{"formula": "rhombohedral RhYH6", "sg": "R-3m", "xc": "r²SCAN", "shear modulus (Hill average) [GPa]": 48.40, "Young's modulus (Hill average) [GPa]": 121.3, "elastic constant C11 [GPa]": 167.2, "elastic constant C12 [GPa]": 45.00, "elastic constant C13 [GPa]": 45.47}
{"formula": "Pb2RuTaO6", "sg": "P4/mmm", "xc": "SevenNet-l3i5 (machine-learned potential)", "shear modulus (Hill average) [GPa]": 66.06, "Young's modulus (Hill average) [GPa]": 174.9, "elastic constant C11 [GPa]": 296.0, "elastic constant C12 [GPa]": 97.10, "elastic constant C13 [GPa]": 102.6, "elastic constant C33 [GPa]": 293.1}
{"formula": "Pd8Cd", "sg": "I4/mmm", "xc": "GFN1-xTB (tight binding)", "shear modulus (Hill average) [GPa]": 21.59, "Young's modulus (Hill average) [GPa]": 61.10, "elastic constant C11 [GPa]": 150.4, "elastic constant C12 [GPa]": 96.32, "elastic constant C13 [GPa]": 112.0, "elastic constant C33 [GPa]": 137.1}
{"formula": "trigonal HfS2", "sg": "P-3m1", "case": "on the lattice of PtS2", "xc": "r2SCAN+D3(BJ)", "shear modulus (Hill average) [GPa]": 62.02, "Young's modulus (Hill average) [GPa]": 157.8, "elastic constant C11 [GPa]": 208.4, "elastic constant C12 [GPa]": 57.24, "elastic constant C13 [GPa]": 77.95}
{"formula": "Co8NiAg", "sg": "P3m1", "xc": "EAM (force field)", "shear modulus (Hill average) [GPa]": 56.97, "Young's modulus (Hill average) [GPa]": 153.3, "elastic constant C11 [GPa]": 238.6, "elastic constant C12 [GPa]": 141.1, "elastic constant C13 [GPa]": 108.6, "elastic constant C33 [GPa]": 294.5}
{"formula": "rhombohedral GaAg2PdSc4", "sg": "R-3m", "xc": "MACE-MPA-0 (machine-learned potential)", "shear modulus (Hill average) [GPa]": 33.22, "Young's modulus (Hill average) [GPa]": 86.56, "elastic constant C11 [GPa]": 124.3, "elastic constant C12 [GPa]": 52.14, "elastic constant C13 [GPa]": 43.30, "elastic constant C33 [GPa]": 132.5}
{"formula": "hexagonal Nb3ZrSi2Sn2", "sg": "P-6m2", "xc": "PET-OMat-S (machine-learned potential)", "shear modulus (Hill average) [GPa]": 52.97, "Young's modulus (Hill average) [GPa]": 138.6, "elastic constant C11 [GPa]": 170.6, "elastic constant C12 [GPa]": 86.49, "elastic constant C13 [GPa]": 109.5, "elastic constant C33 [GPa]": 135.7}
{"formula": "monoclinic BiLuBa2O6", "sg": "C2/m", "xc": "BEEF-vdW", "shear modulus (Hill average) [GPa]": 46.90, "Young's modulus (Hill average) [GPa]": 123.3, "energy relative to the R-3 structure [meV/atom]": -0.12, "Poisson's ratio (Hill average)": 0.314, "longitudinal speed of sound in a polycrystal [km/s]": 4.724}